Computed values

compound & symmetry & system & measured & theory & remark & result \\
\hline
Ge2InPd7 & I4/mmm & (316) surface plane & - & r2SCAN & - & work function φ 4.49 eV \\
Ga15PN16 & Im-3m & (321) surface & - & r2SCAN & perhaps lowered by a distortion & specific surface energy 0.81 J/m^2 \\
cadmium polonide & F-43m & - & - & HSE06 & - & calculated VBM–CBM gap 0.18 eV \\
O5Sr3Ti & I4/mcm & - & - & r2SCANh & - & formation enthalpy -3.21 eV atom⁻¹ \\
Al2CNb4 & Fd-3m & - & - & r2SCAN & - & net magnetic moment μ 0.00 μB per atom \\
SnO2 & Pbcn & - & SnO2 (tetragonal, P42/mnm): formation enthalpy -2.006 eV/atom (298 K) & HSE06 & - & formation enthalpy -1.67 eV atom⁻¹ \\
TaNbV2Ni2 & Amm2 & (213) surface, no spin & - & r2SCAN & - & specific surface energy 2.79 J/m^2 \\
Nb4O13Tl4 & F-43m & (210) surface plane & - & r2SCAN+rVV10 & - & specific surface energy 0.92 J/m^2 \\
C16PtTa8Ti7 & P-1 & (013) surface plane & - & r2SCAN & - & specific surface energy 1.54 J/m^2 \\
Ba2Cu2HfSe5 & C2/m & - & - & HSE06 & - & calculated minimum direct energy gap 1.14 eV; calculated band-gap energy (incl. SOC) 0.81 eV; density 6.39 g/cc; signed distance to the hull of all other phases (positive above) -2 meV/atom \\
Al2FeNi5 & Pbam & (010) surface plane & - & r2SCAN & - & specific surface energy 2.40 J/m^2 \\
LiSn4Te5 & I4/mmm & - & - & r2SCAN+rVV10 & - & density 6.17 g/cc; signed distance to the hull of all other phases (positive above) 23 meV/atom; energy of cohesion 3.18 eV atom⁻¹; electronic density of states at the Fermi level N(E_F) 0.44 per eV per atom \\
CaF2-type nickel disilicide & - & - & - & RPBE & - & ΔE_O (RPBE) 0.39 eV \\
MgAgAl & Amm2 & (001) surface & - & r2SCAN & - & specific surface energy 0.94 J/m^2 \\
RuV2 & I4/mmm & - & - & r2SCAN & - & formation enthalpy -0.38 eV atom⁻¹ \\
hafnium orthosilicate & I41/amd & - & HfSiO4 (amorphous): band gap 6.0 eV & HSE06 & - & calculated VBM–CBM gap 7.31 eV \\
Ba2O8P2Zn & C2/m & - & - & HSE06 & - & HSE06 bulk modulus 63 GPa; modulus of rigidity from HSE06 23 GPa; elastic modulus E at the HSE06 level 62 GPa \\
Ag3TaTe4 & P-43m & - & - & r2SCAN & - & formation enthalpy -0.27 eV atom⁻¹ \\
Hg6TeTl2 & C2/c & - & - & r2SCAN+rVV10 & - & density 11.28 g/cc; energy of cohesion 1.37 eV atom⁻¹; electronic density of states at the Fermi level N(E_F) 0.02 per eV per atom \\
MgO6Ru2 & P-31m & - & - & r2SCAN & - & calculated VBM–CBM gap 0.79 eV \\
Ag2Cd2SnSe5 & C2/m & - & - & r2SCAN+rVV10 & - & net magnetic moment μ 0.00 μB per atom \\
Ti5TaC6 & C2/m & - & - & r2SCAN & - & shear modulus of elasticity 209 GPa; Young's modulus 501 GPa \\
Cd2Zn2Te3Se & C2 & neutral Zn vacancy, Zn-rich & - & r2SCAN+rVV10 & - & E_f 2.76 eV \\
Ba4Cu2O9Sc2 & Pmmm & (100) surface plane & - & r2SCAN & - & specific surface energy 0.96 J/m^2 \\